{"formula": "SrPt4Sb4P2", "sg": "Cc", "xc": "PET-OMat-S (machine-learned potential)", "bulk modulus [GPa]": 101}
{"formula": "La4Fe2AlGaC2", "sg": "I4/mmm", "xc": "DFT (PBEsol)", "computed band gap [eV]": 0.00}
{"formula": "KCr3O8", "sg": "P-1", "case": "neutral V_O defect (site 2 of 3), 36-atom cell", "xc": "DFT (r2SCAN)", "computed gap between filled and empty levels [eV]": 0.266}
{"formula": "ZrBi", "sg": "P4/nmm", "case": "(001) surface, 18.8 Å film", "xc": "DFT-LDA", "work function [eV]": 4.62}